r2SCAN on r2SCAN+rVV10 geometries predicts that 2H-MoTe2:As (P63/mmc, [As] = 4.1×10²⁰ cm⁻³, 1.56% of Te sites) (bulk layered structure, periodically repeated neutral impurities, r2SCAN+rVV10 lattice of the pure host, spin-orbit coupling not included) (remark: the same calculation in HSE06 missed its lab check) has an optical effective mass (undoped host with as many holes in rigid bands) of 1.33 m_e and a unscreened plasma energy (undoped host with as many holes in rigid bands) of 0.649 eV.